crystal & symmetry & functional & volume per atom [Å³/atom] \\
\hline
triclinic TlBi$_{2}$MnO$_{6}$ (thallium bismuth manganese oxide) & P1 & r2SCAN+U & 14.3 \\